Computed values

Al2Ga2BP5 in R3m, 0% unlike-species pairs, R3m ordering | HSE06 | mean atomic volume 18.6 Å³/atom